Simulation summary

With GGA-PBE, we obtain for MgZnO2 (P4/mmm) an E_f of -2.0 eV atom⁻¹.

With SCAN, we obtain for TaSn2S4Se2 (P-3m1) (remark: doubtful: it includes the strain energy of another functional's geometry) an E_f of -0.6 eV atom⁻¹.

Calculations on Mg3PdNi8 (P-4m2) with SevenNet-l3i5 (machine-learned potential) yield an E_f of -0.2 eV atom⁻¹.

With PBE+D3, we obtain for ordered In0.5Al0.5Sb (R3m) (remark: doubtful: it includes the strain energy of another functional's geometry) an E_f of -0.1 eV atom⁻¹.

With GGA-PBE, we obtain for Ta6NbC7 (R-3m) (remark: doubtful: it includes the strain energy of another functional's geometry) an E_f of -0.7 eV atom⁻¹.

With r²SCAN, we obtain for NaCu2Br3 (Cmcm) an E_f of -0.9 eV atom⁻¹.

With GGA-PBEsol, we obtain for ScLa2InO6 (R3) an E_f of -3.1 eV atom⁻¹.

Calculations on Al2TaNbO8 (Cm) with MACE-MPA-0 (machine-learned potential) yield an E_f of -3.0 eV atom⁻¹.

With GGA-PBE, we obtain for 19H-carborundum an E_f of -0.3 eV atom⁻¹. When SiC (β, F-43m) is measured, the formation enthalpy is -66.88 kJ/mol (298 K).

Calculations on Ir4GeSi3 (Pmc21) with GGA-PBEsol yield an E_f of -0.6 eV atom⁻¹.

With MACE-MPA-0 (machine-learned potential), we obtain for silver aluminium oxide (P4/mmm) (remark: doubtful: it includes the strain energy of another functional's geometry) an E_f of -1.5 eV atom⁻¹.

Calculations on Pb2Zr2Se3Te3 (Amm2) with vdW-DF-cx (remark: doubtful: it includes the strain energy of another functional's geometry) yield an E_f of -0.7 eV atom⁻¹.

Calculations on TaGeSi (Cm) with MACE-MPA-0 (machine-learned potential) yield an E_f of -0.3 eV atom⁻¹.

Calculations on Mn3Co3GaGe (P4mm) with r²SCAN (remark: doubtful: it includes the strain energy of another functional's geometry) yield an E_f of -0.1 eV atom⁻¹.

Calculations on Zn4GeSiO8 (I-4) with LAK (remark: doubtful: it includes the strain energy of another functional's geometry) yield an E_f of -2.1 eV atom⁻¹.

With revPBE, we obtain for Ga2GeSiO7 (Cm) (remark: doubtful: it includes the strain energy of another functional's geometry) an E_f of -1.8 eV atom⁻¹.